Computed values

1. cubic lithium bismuthide: GLLB-SC directionally averaged hole effective mass (harmonic mean) 0.259 mₑ
2. TaNb2CN2 [#156]: PET-MAD-S 1.6 (machine-learned potential) bulk modulus B 263 GPa